Calculated properties

Crystal  Symmetry  System  Functional  Result
H2 K2 Se1  #15  keeping the K2H2Te lattice  PBEsol+SOC  lowest optical phonon at the zone centre (negative if imaginary) -131.2 cm⁻¹
As2 La1 Ni1 Pd1  #119  ε_biax = +1.5% in the (110) plane, all other strains zero  DFT (PBEsol)  lowest optical phonon at the zone centre (negative if imaginary) -34.08 cm⁻¹
delafossite LaCuO2  R-3m  -2.4% biaxial strain in the (0001) plane  PET-OMAD-S (machine-learned potential)  lowest optical phonon at the zone centre (negative if imaginary) 119.5 cm⁻¹
hcp nickel  #194  under +3% shear between [1-100] and [11-20]  ADP (force field)  lowest optical phonon at the zone centre (negative if imaginary) 136.2 cm⁻¹
Al1 B2 N3  #156  -  DFT (r2SCAN)  lowest optical phonon at the zone centre (negative if imaginary) 246.4 cm⁻¹; mean lattice thermal conductivity at 300 K 103.8 W/(m K); lattice thermal conductivity across the c axis at 300 K 113.6 W/(m K); lattice thermal conductivity along the c axis at 300 K 84.22 W/(m K); mean lattice thermal conductivity at 300 K with a single isotope of each element 110.2 W/(m K)
Si1 V5  #65  -  DFT (r2SCAN)  lowest optical phonon at the zone centre (negative if imaginary) 144.2 cm⁻¹
pyrochlore Lu2V2O7  Fd-3m  -  DFT (r2SCAN)  lowest optical phonon at the zone centre (negative if imaginary) -72.82 cm⁻¹
B2 CoGa  #221  under +4.5% shear between [001] and [110]  optB88-vdW  lowest optical phonon at the zone centre (negative if imaginary) 198.3 cm⁻¹
Cd3Se2Te  P3m1  +1.5% biaxial strain in the (0001) plane  bond-order (force field)  lowest optical phonon at the zone centre (negative if imaginary) 27.67 cm⁻¹
D022 NbNi3  -  ε_[001] = +1%, uniaxial  hybrid DFT (HSE06)  lowest optical phonon at the zone centre (negative if imaginary) 178.8 cm⁻¹
Ir1 La1 Zn1  #187  uniaxial strain ∥ [1-100]: +2.4%, transverse dimensions constant  DFT (PBEsol)  lowest optical phonon at the zone centre (negative if imaginary) 69.40 cm⁻¹
Ca1 O6 Pb2 Pt1  #65  -  PET-OMat-S (machine-learned potential)  lowest optical phonon at the zone centre (negative if imaginary) 64.12 cm⁻¹